Calculated properties

1. amorphous In-Ga-Zn-O (In:Ga:Zn = 3:1:2), In atom (bonded to 4 O; 3.67 Å from the defect) at an O vacancy (charge 0; the missing O was bonded to 1 In, 1 Ga and 2 Zn; nearest metals In at 1.4 Å, Zn at 1.8 Å, Zn at 2.6 Å, Ga at 3.0 Å and Ga at 3.6 Å): DFT (r2SCAN) (remark: not checked against measurements; a learned potential made the glass; with the core hole its sign may differ) initial-state In 1s core-level binding energy shift relative to the In average in the defect-free film -0.06 eV, initial-state In 1s core-level binding energy shift relative to the same atom in the defect-free structure -0.14 eV
2. non-crystalline InGaZnO$_{4}$, In atom (bonded to 6 O; 3.91 Å from the defect) at interstitial H (charge +1; as a hydroxyl; nearest metals Zn at 2.4 Å, Zn at 2.5 Å, Zn at 2.6 Å, In at 2.7 Å and Zn at 2.9 Å): DFT (r2SCAN) (remark: not checked against measurements; a learned potential made the glass; includes a lasting rearrangement of the glass; without the cell's charged background, about 0.2 eV higher per unit of positive charge; with the core hole its sign may differ) initial-state In 1s core-level binding energy shift relative to the In average in the defect-free film -0.13 eV, initial-state In 1s core-level binding energy shift relative to the same atom in the defect-free structure 0.10 eV
3. amorphous In-Ga-Zn-O (In:Ga:Zn = 2:1:1), In atom (neighbours O at 2.05, 2.06, 2.25 and 2.47 Å; H at 1.79 Å; nearest metal In at 3.05 Å; 1.79 Å from the defect) at an O vacancy holding two H (charge 0; as two H on metals; the missing O was bonded to 4 In; nearest metals In at 1.9 Å, In at 2.4 Å, In at 2.6 Å, In at 3.5 Å and In at 3.6 Å): DFT (r2SCAN) (remark: not checked against measurements; a learned potential made the glass; includes a lasting rearrangement of the glass; with the core hole its sign may differ) initial-state In 1s core-level binding energy shift relative to the In average in the defect-free film 0.84 eV, initial-state In 1s core-level binding energy shift relative to the same atom in the defect-free structure 0.57 eV
4. amorphous In-Ga-Zn oxide (In:Ga:Zn = 4:1:1), In atom (with a share of the trapped electrons; neighbours O at 2.11, 2.15, 2.17 and 2.31 Å; nearest metal In at 2.97 Å; 2.84 Å from the defect) at interstitial H (charge -1; as a hydroxyl; nearest metals In at 2.4 Å, Zn at 2.6 Å, In at 2.8 Å, In at 2.8 Å and In at 3.1 Å): DFT (r2SCAN) (remark: not checked against measurements; a learned potential made the glass; metals trap two of the electrons, and in HSE06 such forms are almost never as stable as charge +1; includes a lasting rearrangement of the glass; without the cell's charged background, about 0.2 eV higher per unit of positive charge; with the core hole its sign may differ) initial-state In 1s core-level binding energy shift relative to the In average in the defect-free film 0.12 eV, initial-state In 1s core-level binding energy shift relative to the same atom in the defect-free structure 0.02 eV
5. amorphous InZnO_x (In/Zn = 1/5), In atom (bonded to 5 O; to 6 O without the defect; 2.63 Å from the defect) at an O vacancy (charge 0; the missing O was bonded to 3 In and 2 Zn; nearest metals In at 1.5 Å, Zn at 2.2 Å, Zn at 2.3 Å, In at 2.6 Å and In at 2.6 Å): DFT (r2SCAN) (remark: not checked against measurements; a learned potential made the glass; with the core hole its sign may differ) initial-state In 1s core-level binding energy shift relative to the In average in the defect-free film -0.42 eV, initial-state In 1s core-level binding energy shift relative to the same atom in the defect-free structure 0.34 eV
6. amorphous In-Ga-Zn-O (In:Ga:Zn = 1:1:4), In atom (bonded to 6 O; 3.87 Å from the defect) at an O vacancy (charge 0; the missing O was bonded to 1 In and 3 Zn; nearest metals Zn at 1.5 Å, Zn at 1.7 Å, In at 1.9 Å, Zn at 2.5 Å and Zn at 3.6 Å): DFT (r2SCAN) (remark: not checked against measurements; a learned potential made the glass; with the core hole its sign may differ) initial-state In 1s core-level binding energy shift relative to the In average in the defect-free film -0.33 eV, initial-state In 1s core-level binding energy shift relative to the same atom in the defect-free structure -0.04 eV
7. amorphous In-Ga-Zn oxide (In:Ga:Zn = 5:1:3), In atom (bonded to 6 O; 3.84 Å from the defect) at an O vacancy holding one H (charge -1; as H on metal; the missing O was bonded to 1 Ga and 2 Zn; nearest metals In at 1.6 Å, In at 1.8 Å, Zn at 1.9 Å, Zn at 3.5 Å and In at 3.6 Å): DFT (r2SCAN) (remark: not checked against measurements; a learned potential made the glass; it may ionize in a larger cell; metals trap two of the electrons, and in HSE06 such forms are almost never as stable as charge +1; without the cell's charged background, about 0.2 eV higher per unit of positive charge; with the core hole its sign may differ) initial-state In 1s core-level binding energy shift relative to the In average in the defect-free film -0.04 eV, initial-state In 1s core-level binding energy shift relative to the same atom in the defect-free structure 0.04 eV
8. amorphous InZnO_x (In/Zn = 1/3), In atom (bonded to 5 O and 1 H; to 6 O without the defect; 2.42 Å from the defect) at an O vacancy holding two H (charge +2; as one H on metal and a hydroxyl; the missing O was bonded to 1 In and 3 Zn; nearest metals Zn at 1.9 Å, Zn at 1.9 Å, In at 2.4 Å, Zn at 2.5 Å and Zn at 3.0 Å): DFT (r2SCAN) (remark: not checked against measurements; a learned potential made the glass; without the cell's charged background, about 0.2 eV higher per unit of positive charge; with the core hole its sign may differ) initial-state In 1s core-level binding energy shift relative to the In average in the defect-free film 0.23 eV, initial-state In 1s core-level binding energy shift relative to the same atom in the defect-free structure 0.34 eV
9. amorphous In-Ga-Zn-O (In:Ga:Zn = 1:3:2), In atom (bonded to 5 O; 3.88 Å from the defect) at an O vacancy holding two H (charge +2; as one H on metal and a hydroxyl; the missing O was bonded to 2 In, 1 Ga and 1 Zn; nearest metals Ga at 1.7 Å, In at 2.2 Å, Zn at 2.6 Å, In at 2.7 Å and Ga at 3.7 Å): DFT (r2SCAN) (remark: not checked against measurements; a learned potential made the glass; without the cell's charged background, about 0.2 eV higher per unit of positive charge; with the core hole its sign may differ) initial-state In 1s core-level binding energy shift relative to the In average in the defect-free film -0.03 eV, initial-state In 1s core-level binding energy shift relative to the same atom in the defect-free structure 0.03 eV
10. amorphous In-Ga-Zn-O (In:Ga:Zn = 3:2:1), In atom (bonded to 5 O; to 6 O without the defect; 2.85 Å from the defect) at interstitial H (charge +1; as a hydroxyl; nearest metals Zn at 2.4 Å, Ga at 2.5 Å, In at 2.6 Å, In at 2.9 Å and Ga at 3.0 Å): DFT (r2SCAN) (remark: not checked against measurements; a learned potential made the glass; without the cell's charged background, about 0.2 eV higher per unit of positive charge; with the core hole its sign may differ) initial-state In 1s core-level binding energy shift relative to the In average in the defect-free film 0.07 eV, initial-state In 1s core-level binding energy shift relative to the same atom in the defect-free structure 0.17 eV
11. amorphous In-Ga-Zn oxide (In:Ga:Zn = 4:2:3), In atom (bonded to 6 O; 3.96 Å from the defect) at an O vacancy holding one H (charge -1; as H on metal; the missing O was bonded to 3 In and 1 Zn; nearest metals In at 1.9 Å, In at 2.2 Å, In at 2.2 Å, In at 2.4 Å and Zn at 2.9 Å): DFT (r2SCAN) (remark: not checked against measurements; a learned potential made the glass; it may ionize in a larger cell; metals trap two of the electrons, and in HSE06 such forms are almost never as stable as charge +1; without the cell's charged background, about 0.2 eV higher per unit of positive charge; with the core hole its sign may differ) initial-state In 1s core-level binding energy shift relative to the In average in the defect-free film -0.07 eV, initial-state In 1s core-level binding energy shift relative to the same atom in the defect-free structure -0.10 eV
12. amorphous InZnO_x (In/Zn = 1/1), In atom (bonded to 5 O; to 6 O without the defect; 2.69 Å from the defect) at an O vacancy (charge +2; the missing O was bonded to 3 In and 1 Zn; nearest metals Zn at 2.1 Å, In at 2.4 Å, In at 2.6 Å, In at 2.7 Å and Zn at 2.8 Å): DFT (r2SCAN) (remark: not checked against measurements; a learned potential made the glass; without the cell's charged background, about 0.2 eV higher per unit of positive charge; with the core hole its sign may differ) initial-state In 1s core-level binding energy shift relative to the In average in the defect-free film -0.14 eV, initial-state In 1s core-level binding energy shift relative to the same atom in the defect-free structure 0.08 eV
13. amorphous In-Ga-Zn-O (In:Ga:Zn = 10:1:1), In atom (bonded to 5 O; 3.85 Å from the defect) at an O vacancy holding one H (charge +1; as H on metal; the missing O was bonded to 3 In and 1 Zn; nearest metals In at 2.1 Å, In at 2.2 Å, Zn at 2.4 Å, In at 2.8 Å and In at 3.4 Å): DFT (r2SCAN) (remark: not checked against measurements; a learned potential made the glass; without the cell's charged background, about 0.2 eV higher per unit of positive charge; with the core hole its sign may differ) initial-state In 1s core-level binding energy shift relative to the In average in the defect-free film 0.07 eV, initial-state In 1s core-level binding energy shift relative to the same atom in the defect-free structure 0.15 eV
14. amorphous InGaO_x (In/Ga = 2/1), In atom (bonded to 6 O; to 7 O without the defect; 2.57 Å from the defect) at an O vacancy (charge +2; the missing O was bonded to 3 In and 1 Ga; nearest metals Ga at 2.1 Å, In at 2.2 Å, In at 2.6 Å, In at 2.6 Å and Ga at 3.3 Å): DFT (r2SCAN) (remark: not checked against measurements; a learned potential made the glass; without the cell's charged background, about 0.2 eV higher per unit of positive charge; with the core hole its sign may differ) initial-state In 1s core-level binding energy shift relative to the In average in the defect-free film 0.15 eV, initial-state In 1s core-level binding energy shift relative to the same atom in the defect-free structure -0.06 eV
15. amorphous In-Ga-Zn-O (In:Ga:Zn = 2:2:1), In atom (bonded to 6 O; 3.67 Å from the defect) at interstitial H (charge -1; as a hydroxyl; nearest metals Zn at 2.5 Å, In at 2.7 Å, In at 2.8 Å, Ga at 2.9 Å and Zn at 2.9 Å): DFT (r2SCAN) (remark: not checked against measurements; a learned potential made the glass; it may ionize in a larger cell; metals trap two of the electrons, and in HSE06 such forms are almost never as stable as charge +1; includes a lasting rearrangement of the glass; without the cell's charged background, about 0.2 eV higher per unit of positive charge; with the core hole its sign may differ) initial-state In 1s core-level binding energy shift relative to the In average in the defect-free film 0.39 eV, initial-state In 1s core-level binding energy shift relative to the same atom in the defect-free structure 0.21 eV
16. non-crystalline In$_{2}$O$_{3}$, In atom (bonded to 5 O; 3.94 Å from the defect) at an O vacancy holding one H (charge +1; as H on metal; the missing O was bonded to 3 In; nearest metals In at 2.2 Å, In at 2.2 Å, In at 2.3 Å, In at 3.8 Å and In at 3.8 Å): DFT (r2SCAN) (remark: not checked against measurements; a learned potential made the glass; without the cell's charged background, about 0.2 eV higher per unit of positive charge; with the core hole its sign may differ) initial-state In 1s core-level binding energy shift relative to the In average in the defect-free film 0.55 eV, initial-state In 1s core-level binding energy shift relative to the same atom in the defect-free structure 0.03 eV
17. amorphous InGaO_x (In/Ga = 3/1), In atom (bonded to 4 O; to 5 O without the defect; 2.02 Å from the defect) at an O vacancy (charge 0; the missing O was bonded to 2 In and 1 Ga; nearest metals Ga at 1.6 Å, In at 2.0 Å, In at 2.2 Å, Ga at 3.0 Å and In at 3.5 Å): DFT (r2SCAN) (remark: not checked against measurements; a learned potential made the glass; with the core hole its sign may differ) initial-state In 1s core-level binding energy shift relative to the In average in the defect-free film 0.20 eV, initial-state In 1s core-level binding energy shift relative to the same atom in the defect-free structure 0.49 eV
18. amorphous InGaO_x (In/Ga = 1/1), In atom (bonded to 5 O; to 6 O without the defect; 2.72 Å from the defect) at an O vacancy (charge 0; the missing O was bonded to 2 In and 1 Ga; nearest metals Ga at 1.5 Å, In at 1.7 Å, In at 2.7 Å, Ga at 3.1 Å and Ga at 3.2 Å): DFT (r2SCAN) (remark: not checked against measurements; a learned potential made the glass; with the core hole its sign may differ) initial-state In 1s core-level binding energy shift relative to the In average in the defect-free film 0.29 eV, initial-state In 1s core-level binding energy shift relative to the same atom in the defect-free structure 0.34 eV
19. amorphous InZnO_x (In/Zn = 1/2), In atom (bonded to 5 O; 3.83 Å from the defect) at an O vacancy holding one H (charge -1; as H on metal; the missing O was bonded to 1 In and 2 Zn; nearest metals Zn at 1.8 Å, Zn at 2.0 Å, In at 2.2 Å, In at 3.2 Å and Zn at 3.3 Å): DFT (r2SCAN) (remark: not checked against measurements; a learned potential made the glass; it may ionize in a larger cell; metals trap two of the electrons, and in HSE06 such forms are almost never as stable as charge +1; without the cell's charged background, about 0.2 eV higher per unit of positive charge; with the core hole its sign may differ) initial-state In 1s core-level binding energy shift relative to the In average in the defect-free film 0.13 eV, initial-state In 1s core-level binding energy shift relative to the same atom in the defect-free structure 0.10 eV
20. amorphous In-Ga-Zn-O (In:Ga:Zn = 3:1:1), In atom (bonded to 5 O; to 6 O without the defect; 3.78 Å from the defect) at an O vacancy holding one H (charge +1; as H on metal; the missing O was bonded to 3 In and 1 Ga; nearest metals Ga at 1.7 Å, In at 2.3 Å, In at 2.6 Å, In at 2.7 Å and In at 3.3 Å): DFT (r2SCAN) (remark: not checked against measurements; a learned potential made the glass; without the cell's charged background, about 0.2 eV higher per unit of positive charge; with the core hole its sign may differ) initial-state In 1s core-level binding energy shift relative to the In average in the defect-free film 0.04 eV, initial-state In 1s core-level binding energy shift relative to the same atom in the defect-free structure -0.18 eV
21. amorphous In-Ga-Zn-O (In:Ga:Zn = 1:2:1), In atom (bonded to 5 O; 2.56 Å from the defect) at interstitial H (charge -1; as H on metal; nearest metals Zn at 1.7 Å, In at 2.0 Å, In at 2.6 Å, Zn at 3.0 Å and Ga at 3.1 Å): DFT (r2SCAN) (remark: not checked against measurements; a learned potential made the glass; usually not the lowest form at this charge; without the cell's charged background, about 0.2 eV higher per unit of positive charge; with the core hole its sign may differ) initial-state In 1s core-level binding energy shift relative to the In average in the defect-free film 0.02 eV, initial-state In 1s core-level binding energy shift relative to the same atom in the defect-free structure -0.06 eV
22. amorphous In-Ga-Zn-O (In:Ga:Zn = 2:1:2), In atom (bonded to 5 O; 3.82 Å from the defect) at interstitial H (charge -1; as H on metal; nearest metals Zn at 1.8 Å, In at 1.9 Å, Zn at 2.4 Å, In at 3.3 Å and Zn at 3.4 Å): DFT (r2SCAN) (remark: not checked against measurements; a learned potential made the glass; usually not the lowest form at this charge; without the cell's charged background, about 0.2 eV higher per unit of positive charge; with the core hole its sign may differ) initial-state In 1s core-level binding energy shift relative to the In average in the defect-free film -0.04 eV, initial-state In 1s core-level binding energy shift relative to the same atom in the defect-free structure -0.01 eV